MACE-MPA-0 (machine-learned potential) run on ordered In₀.₆₂₅Ga₀.₃₇₅As₀.₅Sb₀.₅ (space group P1), neutral As-on-Ga antisite defect (site 2 of 3), 32-atom supercell, elemental reference states finished: formation energy = 1.16 eV
r2SCAN+D3(BJ) run on Hf3Pt2Se10 (space group C2/m) finished: computed minimum direct band gap = 0.865 eV
GGA-PBEsol run on SnGe₄Si₇ (space group P3m1), neutral Si monovacancy (site 2 of 7), 36-atom supercell, elemental reference states (remark: doubtful) finished: formation energy = 0.68 eV
GGA-PBEsol run on La₃Pd₃Ge (space group Imm2) finished: incompressibility = 77 GPa
r2SCAN+rVV10 run on Mn₃FeP₂ (space group Pm), Cr incorporated on the Fe sublattice, 1 of 4 replaced (remark: doubtful: it includes the strain energy of another functional's geometry) finished: substitution energy E_sub = 0.30 eV
r²SCAN run on HfTi4C5 (space group R-3m) finished: near-Fermi-level density of states (DOS, window half-width ≈ 0.4 eV) = 0.139 states/eV per atom
r²SCAN run on Mg2Si (space group Fm-3m), Ca substituting for Mg, 1 in 16 finished: unit cell dimension a = 6.385 Å, mean dopant–neighbour distance over the 4 closest atoms = 2.833 Å, volume change per atom = 2.731 %
HSE run on (110) Al₂SiTe surface (space group I4̄2d), 6.3 Å thick layer finished: computed band gap = 0.49 eV
GGA-PBEsol run on ScSb₅Se₆Te₃, two-dimensional (2D) nanosheet (remark: doubtful) finished: electron affinity χ = 3.95 eV
rVV10 run on HfNb₂Se₆ (space group C2/m), two-dimensional (2D) nanosheet, 1 ML finished: E_f = -0.81 eV/atom
HSE run on CaY₂HfAs₄ (space group P2/m), La incorporated on the Ca sublattice, 1 of 4 replaced finished: near-Fermi-level density of states (DOS, window half-width ≈ 0.4 eV) = 0.111 states/eV per atom
HSE run on NbSn₂S₆, neutral S monovacancy (next to 1 Nb and 2 Sn) in a sheet, 27-atom supercell, elemental reference states (remark: doubtful: it includes the strain energy of another functional's geometry) finished: formation energy = 1.61 eV